Simulation summary

[rev-vdW-DF2] reaction MoCp(CO)2(NO)* → Mo(CO)2(NO)* + (Cp)* on Mo(110) precovered with 4.6 NH per nm², A = 1.75 nm² (remark: this method missed its lab check on clean surfaces' barriers; an adsorbed state may be short-lived; the barrier may be far too high, as the path may not begin at the reactant's lowest pose; DFT didn't follow the whole path): activation energy from the adsorbed reactant = 2.58 eV
[ωB97M-V//r²SCAN+rVV10] amorphous Al2O3 with 7.2 F per nm², ligand transfer F* + Zn(CH3)2 → CH3* + ZnF(CH3), which hands CH3 to a top Al atom (originally bonded to 2 O and 2 F), 1.11 nm² cell (remark: not checked against measurements; one patch of a glass that a learned potential made; the surface is metastable, as it has a lower form): energy of the deepest minimum found relative to the separated reactants = -1.17 eV, reaction energy from the most strongly bound state found to the separated products = 1.88 eV
[RPBE on r²SCAN geometries] RuSi in Pm-3m, Y on Si's site (remark: not checked against measurements): solution energy of Y relative to bulk Y and bulk Si = 1.01 eV
[PBEsol on r²SCAN geometries] AlOs in Pm-3m, #221, vacancy-assisted Zr migration, at an Al lattice site with a paired Al vacancy, rich limits bounded by the pure elements or by spontaneously forming vacancies, no competing compounds included (remark: the same calculation in r2SCAN missed its lab check; an upper bound; diffusion in real samples may be far faster): E_a for diffusion, equilibrium c_v, Os-rich = 6.10 eV, E_a for diffusion, equilibrium c_v, Al-rich = 6.81 eV